Calculated properties

| formula | symmetry | case | theory | calculated smallest valence-to-conduction band gap at the same k-point [eV] |
|---|---|---|---|---|
| SnGe3Se3Te | Pm | -1.6% biaxial strain in the (001) plane | LC-ωPBE | 4.426 |
| ordered Ga0.5Al0.5Sb | R3m | - | SCAN | 0.348 |
| SnZnCu2S3Se | P1 | uniaxially strained by +2% along [010], zero transverse strain | HSE06 hybrid DFT | 1.136 |
| InGaS2 | R3m | -1% biaxial strain in the (0001) plane | r2SCAN+D3(BJ) | 1.717 |